Crystal  Space group  Case  Method  Remark  Result
L21 LaCu2In  -  Pt on the Cu site (Pt(Cu)), site fraction 1/16  DFT-PBE  doubtful: it includes the strain energy of another functional's geometry  ΔE_sub -0.81 eV
GeSi2N4  Pm  -  PET-MAD-S 1.6 (machine-learned potential)  -  mean atomic volume 11.0 Å3/atom
Sc4InN5 (scandium indium nitride)  I4/mmm  (110) face, thickness t = 6.8 Å  revPBE  -  E_vac − E_VBM 3.51 eV
W2MoS4Se2  Cm  freestanding sheet, 2L  DFT-PBE  doubtful  E_vac − E_VBM 5.08 eV
(110) H4FeO2Cl2 surface  C2/m  thickness t = 5.8 Å  DFT-PBE  -  film thickness t from the outermost nuclear positions 4.219 angstrom; minimum atomic pair distance r_min 0.976 angstrom
In4PAs3  Pmm2  -  DFT (LDA)  doubtful: it includes the strain energy of another functional's geometry  E_form -0.18 eV per atom
MgZnCl4 (magnesium zinc chloride)  Pc  -  LAK  doubtful: it includes the strain energy of another functional's geometry  excess enthalpy over a mechanical mixture of Pna21 ZnCl2 and Pna21 MgCl2 1.227 meV per atom
Ni2InSb (nickel indium antimonide)  Pmn2_1  (100) face, thickness t = 5.7 Å  AM05  -  workfunction 4.31 eV
InGaSe2  Pm  -  r²SCAN+D4  -  calculated bandgap 0.91 eV
intermetallic WAl5  P6_322  -  DFT (LDA)  -  N(E) within ~0.4 eV of EF 0.179 states/eV per atom
TlGaSeTe  R3m  Br on the Te site (Br(Te)), site fraction 1/7  PET-MAD-S 1.6+D3(BJ) (machine-learned potential)  -  ΔE_sub -0.01 eV
Hf2Nb3WN6 (hafnium niobium tungsten nitride)  P3m1  Ta on the W site (Ta(W)), site fraction 1/4  DFT-PBE  -  ΔE_sub -2.70 eV